First-principles data

- CH₃F adsorbate on NiAl(100), Al-terminated: rev-vdW-DF2 (remark: this method missed its lab check on binding energies) harmonic free energy of adsorption at 10 Pa (200 °C) 0.66 eV, harmonic free energy of adsorption at 10 Pa (300 °C) 0.87 eV, harmonic free energy of adsorption at 10 Pa (400 °C) 1.07 eV